{"compound": "Pt(111) with adsorbed SiH4 and no other surface species or termination layer", "system": "coverage 0.94 per nm², reacted: split into SiH (on Pt) and 3 × H (on Pt), 3 Si-H bonds opened", "method": "vdW-DF2", "shortest Si-Pt bond length between adsorbate and surface [Å]": 2.32}
{"compound": "SiHCl2 adsorbed on Si-terminated PtSi(011) (axes b < a < c) precovered with 5.1 F per nm²", "system": "1.58 nm² surface supercell", "method": "rev-vdW-DF2", "minimum adsorbate–surface Si–Pt distance [Å]": 2.44, "max. Cl-Si bond length (adsorbate) [Å]": 2.08, "length of the Si–H bond in the adsorbed state [Å]": 1.48}